{"compound": "CsRh4Pb4(110)", "space_group": "I4/m", "method": "DFT (PBE)", "surface formation energy [J m-2]": 0.61}
{"compound": "Al3BPN3", "space_group": "P3m1", "method": "r2SCAN meta-GGA", "magnetization M [Bohr magnetons per atom]": 0.00}
{"compound": "BPS4", "space_group": "I222", "system": "Be at the B position", "method": "r2SCAN+rVV10, against HSE06's band edges", "deepest defect level measured from the nearest band edge [eV]": 1.01, "acceptor transition level of the dopant relative to the valence-band maximum [eV]": 1.01}
{"compound": "K2ZnO2", "space_group": "Ibam", "method": "QSGW with the vertex", "QP energy gap at the vertex-corrected QSGW level [eV]": 5.54, "minimum direct band gap from QSGW with vertex corrections [eV]": 5.54}
{"compound": "Ca2ZnBr6", "space_group": "P-31m", "method": "vdW-DF3-opt2", "cell volume per atom [Å³/atom]": 29.6}
{"compound": "Cr3GeC(010)", "space_group": "Cmcm", "method": "learned potential, on a structure that it relaxed and DFT didn't", "ΔE_C* (MLFF energy and relaxation, not DFT-relaxed) [eV]": 0.62}
{"compound": "NdTe2Se", "space_group": "Cmcm", "method": "rev-vdW-DF2", "crystal density [g/cm3]": 6.85, "formation energy ΔE_cp relative to the most competing phases [meV/atom]": -24, "N(E_F) [per eV per atom]": 0.18}
{"compound": "BaSc2Se4", "space_group": "Pnma", "method": "the study of doping limits (r2SCAN+rVV10, against HSE06's band edges)", "p-type Fermi level limit above E_v [eV]": -0.64, "n-type doping limit (E_CBM − E_F) [eV]": -0.69}
{"compound": "NiSi2 on Si, type A, Pt first, doped to 3 × 10²⁰ cm⁻³", "method": "DFT (PBE)", "interfacial work of separation [J m-2]": 1.86}
{"compound": "HfO2: polar orthorhombic HfO2 with 1 C and 1 Zr added, and 1 Hf and 2 O removed, in charge state +2, structure 65565a", "method": "r2SCAN meta-GGA", "net change in energy since the start [eV]": -0.07}
{"compound": "TlPb2O2Br", "space_group": "P21/m", "method": "HSE06+D3", "ΔH_f [eV atom⁻¹]": -0.94}
{"compound": "LaIr2P2", "space_group": "P4/nmm", "method": "r2SCAN meta-GGA", "cell volume per atom [Å³/atom]": 17.0}
{"compound": "ThTeCl2", "space_group": "P21/m", "method": "r2SCAN+D4", "cell volume per atom [Å³/atom]": 28.1}
{"compound": "Nd2NiGe3", "space_group": "Pmm2", "method": "r2SCAN meta-GGA", "ΔH_f [eV atom⁻¹]": -0.82}
{"compound": "Y2CuO2BrCl2", "space_group": "Pm", "system": "no spin", "method": "r2SCAN+rVV10", "ΔH_f [eV atom⁻¹]": -2.66}
{"compound": "Ba2Pd2As(110)", "space_group": "Immm", "method": "r2SCAN meta-GGA", "surface formation energy [J m-2]": 0.37}